{"formula": "hafnium tungsten nitride (HfWN2)", "sg": "P-6m2", "case": "-1.5% uniaxial strain along [1-100]", "xc": "r²SCAN", "mean transverse strain ε_trans [%]": 0.509}
{"formula": "titanium niobium aluminum carbide (Ti3Nb3Al2C4)", "sg": "P3m1", "case": "-2% uniaxial strain along [11-20]", "xc": "PBEsol", "mean transverse strain ε_trans [%]": 0.475}